| Crystal | Case | Functional | Sc Hirshfeld charge [e] | q_Hirshfeld per Cl atom [e] | NEt2 ligand charge (Hirshfeld) [e] |
|---|---|---|---|---|---|
| gaseous ScCl2(NEt2) | name: dichloro(diethylamido)scandium | ωB97X-D3(BJ) | 0.54 | -0.30 | 0.06 |